Computed values

Al(CH$_3$)$_2$* + CuCl* → Al(CH$_3$)$_2$Cl* + Cu* on Al/Cu-terminated η2-CuAl(001) (b < c < a setting); harmonic transition-state theory on r2SCAN+rVV10//rev-vdW-DF2 (remark: the same calculation in rev-vdW-DF2 missed its lab check on barriers); log10 k$_{fwd}$ (s⁻¹ per site, unit coverages) at 200 °C 10.4; log10 k$_{fwd}$ (s⁻¹ per site, unit coverages) at 300 °C 10.9; log10 k$_{fwd}$ (s⁻¹ per site, unit coverages) at 400 °C 11.2; log10(k$_{rev}$/s⁻¹) at 300 °C, per site at unit coverages 12.4
reaction chd* → cyclo[CH2CHCHCHCHCH]* + H* on Ir(111) precovered with 1.9 (Cp) per nm², 1.61 nm² cell, chd: 1,3-cyclohexadiene; harmonic transition-state theory on optB88-vdW//rev-vdW-DF2 (remark: the same calculation in rev-vdW-DF2 missed its lab check on clean surfaces' barriers; the layer has a lower arrangement that the search missed; may be too fast, as any rise to the separated fragments isn't counted); decadic logarithm of the forward rate coefficient in s⁻¹ at 200 °C 6.4; decadic logarithm of the forward rate coefficient in s⁻¹ at 300 °C 7.6; decadic logarithm of the forward rate coefficient in s⁻¹ at 400 °C 8.4
reaction Rh(hfac)(CO)2* → Rh(hfac)(CO)* + CO* on Rh(100), hfac: hexafluoroacetylacetonate; harmonic transition-state theory on rev-vdW-DF2 (remark: this method missed its lab check on barriers); decadic logarithm of the forward rate coefficient in s⁻¹ at 200 °C 10.6; decadic logarithm of the forward rate coefficient in s⁻¹ at 300 °C 11.0; decadic logarithm of the forward rate coefficient in s⁻¹ at 400 °C 11.3; log10(k$_{rev}$/s⁻¹) at 300 °C, per site at unit coverages 9.6; log10 of the reactive uptake coefficient per gas-surface collision at T = 300 °C 0.0
reaction Mo(cyclo[CCHCHCHCH])* → Mo* + cyclo[CCHCHCHCH]* on Mo/Si-terminated tetragonal MoSi2(110); harmonic transition-state theory on r2SCAN+rVV10//rev-vdW-DF2 (remark: the same calculation in rev-vdW-DF2 missed its lab check on barriers; DFT didn't follow the whole path); decadic logarithm of the forward rate coefficient in s⁻¹ at 200 °C -10.7; decadic logarithm of the forward rate coefficient in s⁻¹ at 300 °C -6.7; decadic logarithm of the forward rate coefficient in s⁻¹ at 400 °C -3.9; log10(k$_{rev}$/s⁻¹) at 300 °C, per site at unit coverages 7.1
the reaction MoOCl3* → MoOCl2* + Cl* on Mo(110) precovered with 10.7 Si per nm², 1.12 nm² cell; harmonic transition-state theory on RPBE//rev-vdW-DF2 (remark: the surface itself rearranges; may be too fast, as any rise to the separated fragments isn't counted); decadic logarithm of the forward rate coefficient in s⁻¹ at 200 °C 13.0; decadic logarithm of the forward rate coefficient in s⁻¹ at 300 °C 13.1; decadic logarithm of the forward rate coefficient in s⁻¹ at 400 °C 13.1
reaction Ru(tmm)(CO)3* → Ru(CO)3* + tmm* on Ru(0001) precovered with 7.5 CO per nm², 1.59 nm² cell, tmm: trimethylenemethane; harmonic transition-state theory on optB88-vdW//rev-vdW-DF2 (remark: the same calculation in rev-vdW-DF2 missed its lab check on clean surfaces' barriers; a lower path may have been missed; only an estimate, as no saddle converged; may be too fast, as any rise to the separated fragments isn't counted); decadic logarithm of the forward rate coefficient in s⁻¹ at 200 °C 2.0; decadic logarithm of the forward rate coefficient in s⁻¹ at 300 °C 3.9; decadic logarithm of the forward rate coefficient in s⁻¹ at 400 °C 5.3; log10 of the reactive sticking coefficient at 300 °C, neglecting site blocking by the layer 0.0
reaction AlH2(iPr-amd)* → AlH(iPr-amd)* + H* on Al-terminated NiAl(100), iPr-amd: N,N'-diisopropylacetamidinate; harmonic transition-state theory on RPBE//rev-vdW-DF2 (remark: the barrier may be far too high, as the path may not begin at the reactant's lowest pose); decadic logarithm of the forward rate coefficient in s⁻¹ at 200 °C 8.7; decadic logarithm of the forward rate coefficient in s⁻¹ at 300 °C 9.5; decadic logarithm of the forward rate coefficient in s⁻¹ at 400 °C 10.1; log10(k$_{rev}$/s⁻¹) at 300 °C, per site at unit coverages 6.9; log10 of the reactive uptake coefficient per gas-surface collision at T = 300 °C -4.2
CH$_3$OH* → CH$_3$O* + H* on D0₂₃-ZrAl$_3$(110), Al-terminated; harmonic transition-state theory on optB88-vdW//rev-vdW-DF2 (remark: the same calculation in rev-vdW-DF2 missed its lab check on barriers); decadic logarithm of the forward rate coefficient in s⁻¹ at 200 °C 10.3; decadic logarithm of the forward rate coefficient in s⁻¹ at 300 °C 10.8; decadic logarithm of the forward rate coefficient in s⁻¹ at 400 °C 11.1; log10(k$_{rev}$/s⁻¹) at 300 °C, per site at unit coverages -1.9; log10 of the reactive uptake coefficient per gas-surface collision at T = 300 °C 0.0
adsorbed cyclo[C(CH$_3$)(SiH)CHCHCHCH] → adsorbed methylcyclopentadienyl + adsorbed SiH on HfSi(210), Si-terminated, axes b < c < a; harmonic transition-state theory on optB88-vdW//rev-vdW-DF2 (remark: the same calculation in rev-vdW-DF2 missed its lab check on barriers); decadic logarithm of the forward rate coefficient in s⁻¹ at 200 °C 7.8; decadic logarithm of the forward rate coefficient in s⁻¹ at 300 °C 8.8; decadic logarithm of the forward rate coefficient in s⁻¹ at 400 °C 9.4; log10(k$_{rev}$/s⁻¹) at 300 °C, per site at unit coverages 3.6
reaction Ti(CH3CH(CH3)O)* → Ti(CH3C(CH3)O)* + H* on Si/Ti-terminated Ti5Si3(0001); harmonic transition-state theory on RPBE//rev-vdW-DF2 (remark: the program warned about an electronic state); decadic logarithm of the forward rate coefficient in s⁻¹ at 200 °C 7.8; decadic logarithm of the forward rate coefficient in s⁻¹ at 300 °C 8.7; decadic logarithm of the forward rate coefficient in s⁻¹ at 400 °C 9.3; log10(k$_{rev}$/s⁻¹) at 300 °C, per site at unit coverages 3.8
reaction Al(dmap)Cl2* → Al(dmap)Cl* + Cl* on Al/Cu-terminated θ-CuAl2(101), dmap: 1-dimethylamino-2-propoxide; harmonic transition-state theory on optB88-vdW//rev-vdW-DF2 (remark: the same calculation in rev-vdW-DF2 missed its lab check on barriers); decadic logarithm of the forward rate coefficient in s⁻¹ at 200 °C 8.6; decadic logarithm of the forward rate coefficient in s⁻¹ at 300 °C 9.3; decadic logarithm of the forward rate coefficient in s⁻¹ at 400 °C 9.8; log10(k$_{rev}$/s⁻¹) at 300 °C, per site at unit coverages 8.6; log10 of the reactive uptake coefficient per gas-surface collision at T = 300 °C 0.0
CH$_2$N(CH$_2$)CH$_2$CH$_2$N* → CH$_2$N(CH)CH$_2$CH$_2$N* + H* on Co/Si-terminated CoSi$_2$(110); harmonic transition-state theory on rev-vdW-DF2 (remark: this method missed its lab check on barriers); decadic logarithm of the forward rate coefficient in s⁻¹ at 200 °C 7.9; decadic logarithm of the forward rate coefficient in s⁻¹ at 300 °C 8.9; decadic logarithm of the forward rate coefficient in s⁻¹ at 400 °C 9.6; log10(k$_{rev}$/s⁻¹) at 300 °C, per site at unit coverages 9.1
CH$_3$C(CH$_2$)NCH(ads) → CH$_2$C(CH$_2$)NCH(ads) + H(ads) on NiSi(010) (Ni/Si termination, b < a < c); harmonic transition-state theory on optB88-vdW//rev-vdW-DF2 (remark: the same calculation in rev-vdW-DF2 missed its lab check on barriers); decadic logarithm of the forward rate coefficient in s⁻¹ at 200 °C 3.5; decadic logarithm of the forward rate coefficient in s⁻¹ at 300 °C 5.1; decadic logarithm of the forward rate coefficient in s⁻¹ at 400 °C 6.3; log10(k$_{rev}$/s⁻¹) at 300 °C, per site at unit coverages 5.4
PF* dissociation to F* and P* on the Al/Ru-terminated RuAl(110) surface; harmonic transition-state theory on rev-vdW-DF2 (remark: this method missed its lab check on barriers); decadic logarithm of the forward rate coefficient in s⁻¹ at 200 °C 11.7; decadic logarithm of the forward rate coefficient in s⁻¹ at 300 °C 11.8; decadic logarithm of the forward rate coefficient in s⁻¹ at 400 °C 11.9; log10(k$_{rev}$/s⁻¹) at 300 °C, per site at unit coverages 6.9
the reaction AlClF2* → AlF2* + Cl* on Al-terminated Ni2Al3(10-11); harmonic transition-state theory on rev-vdW-DF2 (remark: this method missed its lab check on barriers); decadic logarithm of the forward rate coefficient in s⁻¹ at 200 °C 8.7; decadic logarithm of the forward rate coefficient in s⁻¹ at 300 °C 9.5; decadic logarithm of the forward rate coefficient in s⁻¹ at 400 °C 10.1; log10(k$_{rev}$/s⁻¹) at 300 °C, per site at unit coverages 10.4; log10 of the reactive uptake coefficient per gas-surface collision at T = 300 °C 0.0
the reaction Hf(HCl)CpNCl* → HfCpNCl* + HCl* on Hf/N-terminated HfN(100); harmonic transition-state theory on optB88-vdW//rev-vdW-DF2 (remark: the same calculation in rev-vdW-DF2 missed its lab check on barriers; an earlier saddle may be higher; a reactant or product has no intact minimum); decadic logarithm of the forward rate coefficient in s⁻¹ at 200 °C 10.0; decadic logarithm of the forward rate coefficient in s⁻¹ at 300 °C 10.7; decadic logarithm of the forward rate coefficient in s⁻¹ at 400 °C 11.2
reaction Si2Cl6* → SiCl2SiCl3* + Cl* on Ni-terminated δ-Ni2Si(100) (axes b < a < c) precovered with 3.8 Cl per nm², simulation cell of 1.05 nm² in the surface plane; harmonic transition-state theory on optB88-vdW//rev-vdW-DF2 (remark: the same calculation in rev-vdW-DF2 missed its lab check on clean surfaces' barriers; the layer rearranges into a higher form than its reference, and a lower one may exist; DFT didn't follow the whole path; may be too fast, as any rise to the separated fragments isn't counted); decadic logarithm of the forward rate coefficient in s⁻¹ at 200 °C 5.6; decadic logarithm of the forward rate coefficient in s⁻¹ at 300 °C 6.7; decadic logarithm of the forward rate coefficient in s⁻¹ at 400 °C 7.5
formation of CoCl* and Cl* from CoCl$_2$* on the Co/Si-terminated CoSi(100) slab with I preadsorbed at an areal density of 5.1 nm⁻², simulation cell of 1.17 nm² in the surface plane; harmonic transition-state theory on RPBE//rev-vdW-DF2 (remark: the layer rearranges into a higher form than its reference, and a lower one may exist; the search may have missed a lower arrangement of the layer); decadic logarithm of the forward rate coefficient in s⁻¹ at 200 °C 4.9; decadic logarithm of the forward rate coefficient in s⁻¹ at 300 °C 6.2; decadic logarithm of the forward rate coefficient in s⁻¹ at 400 °C 7.1; log10(k$_{rev}$/s⁻¹) at 300 °C, per site at unit coverages 7.9; log10 of the reactive sticking coefficient at 300 °C, neglecting site blocking by the layer -10.2